Calculated properties

- Pt2S2TeSe, ultrathin sheet: GGA-PBEsol (remark: doubtful: the cell and its end members may not have kept one structure) mixing energy relative to isostructural PtSSe and PtSTe sheets 0.460 meV atom⁻¹